{"compound": "Al3As6GaIn6P4", "space_group": "No. 6", "method": "PBE0", "remark": "doubtful: it includes the strain energy of another functional's geometry", "formation energy referenced to the R3m phases of In3Ga2P2As3 and In3Al2P2As3 [meV atom⁻¹]": -1.953}